Relaxed structures from a DFT study of S on C's site next to interstitial H in C (Fd-3m)

They can include metastable forms, forms that only their symmetry keeps from distorting, and reference structures, such as a clean host or a free molecule. Many lattices were held, and may come from another functional. Learned potentials proposed many of the starting structures, and made any amorphous part.

A supercell with the defect (95 C, 1 H and 1 S atoms, net moment 1 μB), relaxed in r2SCAN:
97
Lattice="-7.1196 3.5598 3.5598 -7.1196 -5.3397 1.7799 0 1.7799 8.8994" pbc="T T T"
C -4.006 -2.226 1.329
C -2.225 -0.442 1.338
C -6.681 -4.893 2.225
C -4.899 -3.128 2.204
C -3.119 -1.343 2.218
C -1.344 0.441 2.228
C -4.892 0.451 2.219
C -7.571 -4.004 3.111
C -5.79 -2.23 3.104
C -7.547 -0.44 3.125
C -4.001 -0.437 3.105
C -5.776 1.335 3.115
C -2.224 1.332 3.111
C -10.239 -3.124 3.995
C -6.685 -3.118 4.001
C -8.451 -1.337 3.997
C -4.942 -1.282 3.951
C -6.667 0.455 4.009
C -3.116 0.453 4.012
C -8.453 2.234 4.015
C -4.896 2.221 4.002
C -11.121 -2.247 4.87
C -7.562 -2.227 4.889
C -9.337 -0.457 4.875
C -5.781 -0.436 4.899
C -2.204 -0.393 4.926
C -7.552 1.336 4.885
C -4.003 1.341 4.897
C -5.791 3.109 4.892
C -10.236 -1.383 5.734
C -8.452 -3.124 5.778
C -6.673 -1.337 5.78
C -8.432 0.434 5.753
C -4.895 0.466 5.8
C -1.313 0.478 5.797
C -6.684 2.222 5.787
C -3.114 2.225 5.783
C -3.05 -1.135 5.952
C -11.126 -0.519 6.594
C -9.329 1.299 6.623
C -7.555 -3.998 6.679
C -9.337 -2.245 6.655
C -5.808 -2.223 6.696
C -7.552 -0.451 6.661
C -4.001 -0.362 6.748
C -5.79 1.342 6.677
C -2.218 1.355 6.689
C -7.582 3.102 6.679
C -10.171 0.272 7.365
C -8.428 -1.37 7.544
C -6.679 -3.112 7.584
C -12.022 -1.353 7.552
C -4.896 -1.321 7.58
C -6.677 0.445 7.561
C -3.116 0.497 7.613
C -8.477 2.209 7.576
C -4.902 2.228 7.57
C -6.697 3.983 7.565
C -11.128 -2.232 8.448
C -9.314 -0.504 8.394
C -7.557 -2.235 8.458
C -12.939 -0.472 8.452
C -5.788 -0.44 8.459
S -10.939 1.3 8.492
C -7.563 1.336 8.452
C -0.444 1.339 8.458
C -4.003 1.36 8.478
C -5.79 3.11 8.457
H -10.238 0.546 9.245
C -10.244 -1.353 9.328
C -6.681 -1.334 9.342
C -8.444 0.458 9.329
C -4.899 0.451 9.348
C -6.678 2.226 9.347
C -8.456 -3.106 9.352
C -12.143 0.361 9.42
C -3.12 2.236 9.356
C -9.348 -2.221 10.235
C -5.791 -2.226 10.226
C -7.569 -0.44 10.226
C -5.783 1.336 10.235
C -7.55 3.128 10.243
C -4.003 3.112 10.237
C -11.153 -0.47 10.256
C -9.31 1.395 10.292
C -12.022 -1.351 11.14
C -8.464 -1.329 11.118
C -6.68 0.444 11.117
C -10.242 0.462 11.141
C -6.67 4.011 11.132
C -8.425 2.247 11.161
C -12.901 -0.445 12.02
C -9.344 -0.443 12.009
C -11.124 1.343 12.021
C -9.335 3.135 12.035
C -12.018 0.442 12.901
C -10.232 2.229 12.905

A supercell with the defect (95 C, 1 H and 1 S atoms, net moment 1 μB), relaxed in HSE06:
97
Lattice="-7.1196 3.5598 3.5598 -7.1196 -5.3397 1.7799 0 1.7799 8.8994" pbc="T T T"
C -4.006 -2.227 1.329
C -2.226 -0.442 1.338
C -6.681 -4.893 2.225
C -4.899 -3.129 2.204
C -3.118 -1.344 2.218
C -1.344 0.441 2.228
C -4.892 0.45 2.22
C -7.571 -4.004 3.111
C -5.79 -2.231 3.104
C -7.547 -0.44 3.126
C -4.001 -0.437 3.105
C -5.777 1.335 3.115
C -2.224 1.332 3.111
C -10.238 -3.124 3.994
C -6.684 -3.118 4.001
C -8.451 -1.337 3.997
C -4.942 -1.282 3.952
C -6.667 0.454 4.009
C -3.116 0.453 4.013
C -8.453 2.234 4.015
C -4.896 2.221 4.001
C -11.122 -2.248 4.87
C -7.562 -2.227 4.89
C -9.337 -0.457 4.875
C -5.781 -0.436 4.9
C -2.204 -0.393 4.926
C -7.553 1.336 4.885
C -4.004 1.341 4.897
C -5.792 3.108 4.892
C -10.236 -1.383 5.734
C -8.452 -3.124 5.778
C -6.673 -1.337 5.78
C -8.432 0.434 5.752
C -4.895 0.466 5.8
C -1.312 0.478 5.797
C -6.684 2.222 5.787
C -3.114 2.225 5.783
C -3.049 -1.134 5.955
C -11.127 -0.521 6.593
C -9.329 1.299 6.623
C -7.555 -3.997 6.679
C -9.337 -2.244 6.656
C -5.808 -2.222 6.696
C -7.553 -0.451 6.662
C -4.002 -0.361 6.75
C -5.79 1.342 6.678
C -2.218 1.355 6.689
C -7.583 3.102 6.679
C -10.17 0.269 7.364
C -8.428 -1.37 7.544
C -6.679 -3.112 7.583
C -12.022 -1.353 7.552
C -4.896 -1.32 7.58
C -6.677 0.445 7.561
C -3.115 0.497 7.614
C -8.477 2.209 7.576
C -4.902 2.228 7.57
C -6.697 3.984 7.565
C -11.129 -2.232 8.448
C -9.314 -0.503 8.394
C -7.558 -2.235 8.458
C -12.938 -0.472 8.45
C -5.789 -0.44 8.459
S -10.936 1.3 8.492
C -7.564 1.336 8.452
C -0.445 1.339 8.458
C -4.003 1.361 8.478
C -5.79 3.11 8.457
H -10.237 0.543 9.248
C -10.244 -1.352 9.328
C -6.682 -1.333 9.342
C -8.446 0.459 9.329
C -4.899 0.451 9.349
C -6.678 2.226 9.347
C -8.456 -3.106 9.352
C -12.141 0.363 9.419
C -3.12 2.236 9.356
C -9.348 -2.221 10.235
C -5.791 -2.227 10.226
C -7.57 -0.44 10.226
C -5.784 1.336 10.235
C -7.55 3.128 10.243
C -4.003 3.112 10.237
C -11.153 -0.468 10.255
C -9.31 1.395 10.291
C -12.022 -1.351 11.14
C -8.464 -1.329 11.118
C -6.68 0.444 11.117
C -10.242 0.462 11.14
C -6.67 4.011 11.132
C -8.425 2.247 11.161
C -12.901 -0.445 12.019
C -9.345 -0.443 12.009
C -11.125 1.343 12.021
C -9.336 3.135 12.035
C -12.017 0.442 12.901
C -10.232 2.228 12.905

A supercell with the defect (95 C, 1 H and 1 S atoms, net moment 1 μB), relaxed in PBEsol:
97
Lattice="-7.1196 3.5598 3.5598 -7.1196 -5.3397 1.7799 0 1.7799 8.8994" pbc="T T T"
C -4.006 -2.226 1.329
C -2.226 -0.442 1.338
C -6.681 -4.893 2.225
C -4.9 -3.128 2.204
C -3.119 -1.343 2.218
C -1.344 0.442 2.227
C -4.893 0.451 2.219
C -7.571 -4.004 3.11
C -5.79 -2.231 3.104
C -7.547 -0.44 3.125
C -3.999 -0.437 3.105
C -5.777 1.336 3.115
C -2.224 1.332 3.111
C -4.945 -1.28 3.949
C -10.238 -3.124 3.994
C -6.685 -3.118 4.001
C -8.451 -1.337 3.996
C -6.667 0.455 4.009
C -3.116 0.453 4.012
C -8.453 2.235 4.015
C -4.896 2.222 4.001
C -11.122 -2.247 4.869
C -7.562 -2.226 4.889
C -9.337 -0.457 4.875
C -5.781 -0.436 4.9
C -2.203 -0.394 4.923
C -7.552 1.337 4.884
C -4.003 1.341 4.896
C -5.792 3.109 4.891
C -10.235 -1.382 5.734
C -8.452 -3.124 5.777
C -6.673 -1.337 5.779
C -8.432 0.434 5.752
C -4.895 0.466 5.799
C -1.312 0.479 5.797
C -6.684 2.223 5.787
C -3.114 2.225 5.782
C -3.043 -1.133 5.953
C -11.127 -0.519 6.594
C -9.327 1.302 6.624
C -7.554 -3.997 6.678
C -9.337 -2.244 6.655
C -5.809 -2.221 6.697
C -7.552 -0.451 6.661
C -4.003 -0.362 6.747
C -5.79 1.343 6.677
C -2.218 1.355 6.688
C -7.582 3.102 6.678
C -10.165 0.27 7.362
C -8.427 -1.371 7.543
C -6.68 -3.113 7.584
C -12.022 -1.353 7.552
C -4.896 -1.32 7.579
C -6.677 0.445 7.561
C -3.115 0.498 7.613
C -8.478 2.209 7.575
C -4.902 2.228 7.57
C -6.698 3.983 7.565
C -11.129 -2.232 8.447
C -12.94 -0.474 8.45
C -9.313 -0.503 8.395
C -7.558 -2.235 8.459
C -5.789 -0.439 8.459
S -10.944 1.297 8.496
C -7.564 1.336 8.451
C -0.445 1.34 8.458
C -4.003 1.361 8.478
C -5.791 3.11 8.457
C -10.244 -1.353 9.328
C -6.682 -1.333 9.342
H -10.232 0.53 9.262
C -8.445 0.459 9.329
C -4.899 0.451 9.348
C -6.678 2.226 9.347
C -8.456 -3.105 9.353
C -12.147 0.357 9.423
C -3.12 2.236 9.356
C -9.348 -2.22 10.235
C -5.791 -2.226 10.226
C -7.57 -0.44 10.226
C -5.784 1.336 10.235
C -7.55 3.129 10.243
C -4.003 3.112 10.237
C -11.152 -0.47 10.256
C -9.309 1.394 10.291
C -12.024 -1.352 11.141
C -8.464 -1.328 11.118
C -6.68 0.445 11.117
C -10.242 0.463 11.141
C -6.67 4.012 11.132
C -8.424 2.248 11.161
C -12.901 -0.445 12.02
C -9.344 -0.442 12.009
C -11.124 1.344 12.021
C -9.336 3.135 12.034
C -12.018 0.443 12.901
C -10.232 2.229 12.905

A supercell with the defect (95 C, 1 H and 1 S atoms, net moment 1 μB), relaxed in RPBE:
97
Lattice="-7.1196 3.5598 3.5598 -7.1196 -5.3397 1.7799 0 1.7799 8.8994" pbc="T T T"
C -4.006 -2.226 1.329
C -2.226 -0.442 1.338
C -6.681 -4.893 2.225
C -4.9 -3.128 2.204
C -3.119 -1.343 2.218
C -1.344 0.442 2.227
C -4.892 0.451 2.219
C -7.571 -4.004 3.111
C -5.79 -2.231 3.104
C -7.547 -0.44 3.125
C -4 -0.437 3.105
C -5.777 1.336 3.115
C -2.224 1.332 3.111
C -4.944 -1.28 3.95
C -10.238 -3.124 3.994
C -6.685 -3.118 4.001
C -8.451 -1.337 3.997
C -6.667 0.455 4.009
C -3.116 0.453 4.012
C -8.453 2.235 4.015
C -4.896 2.222 4.001
C -11.122 -2.247 4.869
C -7.562 -2.227 4.889
C -9.337 -0.457 4.875
C -5.781 -0.436 4.9
C -2.203 -0.394 4.923
C -7.552 1.337 4.884
C -4.003 1.341 4.897
C -5.792 3.109 4.892
C -10.235 -1.382 5.734
C -8.452 -3.124 5.778
C -6.673 -1.337 5.78
C -8.432 0.434 5.752
C -4.895 0.466 5.799
C -1.312 0.479 5.797
C -6.684 2.223 5.787
C -3.114 2.225 5.783
C -3.045 -1.133 5.953
C -11.127 -0.519 6.594
C -9.328 1.302 6.624
C -7.554 -3.997 6.678
C -9.337 -2.244 6.655
C -5.808 -2.221 6.696
C -7.552 -0.451 6.661
C -4.003 -0.362 6.748
C -5.79 1.343 6.677
C -2.218 1.355 6.688
C -7.582 3.102 6.679
C -10.166 0.27 7.363
C -8.428 -1.371 7.543
C -6.679 -3.113 7.584
C -12.022 -1.353 7.552
C -4.896 -1.321 7.579
C -6.677 0.445 7.561
C -3.115 0.498 7.613
C -8.478 2.209 7.575
C -4.902 2.228 7.57
C -6.697 3.983 7.565
C -11.129 -2.232 8.448
C -12.939 -0.473 8.45
C -9.313 -0.503 8.395
C -7.557 -2.235 8.458
C -5.789 -0.44 8.459
S -10.942 1.299 8.494
C -7.564 1.336 8.452
C -0.444 1.34 8.458
C -4.003 1.361 8.478
C -5.791 3.11 8.457
C -10.244 -1.353 9.329
C -6.682 -1.333 9.342
H -10.235 0.536 9.256
C -8.445 0.459 9.329
C -4.899 0.451 9.348
C -6.678 2.226 9.347
C -8.456 -3.106 9.353
C -12.145 0.359 9.422
C -3.12 2.236 9.356
C -9.348 -2.22 10.235
C -5.791 -2.227 10.226
C -7.57 -0.44 10.226
C -5.784 1.336 10.235
C -7.55 3.128 10.243
C -4.003 3.112 10.237
C -11.152 -0.47 10.256
C -9.31 1.393 10.291
C -12.023 -1.352 11.141
C -8.464 -1.329 11.118
C -6.68 0.444 11.117
C -10.242 0.462 11.14
C -6.67 4.012 11.132
C -8.424 2.248 11.161
C -12.901 -0.445 12.02
C -9.344 -0.443 12.009
C -11.124 1.343 12.02
C -9.336 3.135 12.034
C -12.018 0.443 12.901
C -10.232 2.229 12.905
